First-principles data

formula, symmetry, functional, E_form [eV per atom]
C4H14Br2CoN2O6, "P2_1/c, #14", PBEsol, -0.73